a-SiO2 with an OH site density of 4.1 sites/nm², RuO4 adsorbed on a full inhibitor layer of trimethoxy(propyl)silane (bound by Si(nPr)(OMe)3 + H* → SiC5H13O2* + CH4O; 2.8 per nm²), 1.45 nm² of surface per supercell; rev-vdW-DF2//r2SCAN+rVV10 (remark: not checked against measurements; one patch of a glass that a learned potential made; the slab has a lower form); adsorption energy for molecular (undissociated) adsorption, negative if favourable: -0.30 eV